Computed values

| Formula | Space group | Method | E_f [eV/atom] |
|---|---|---|---|
| W₅Au₃ | Im3̄m | DFT (PBE) | 0.64 |